Q: What does PBEsol give for a two-dimensional (2D) nanosheet of PtSSe (in-plane εxx = εyy = +3%)?
A: The ionization potential is 5.77 eV.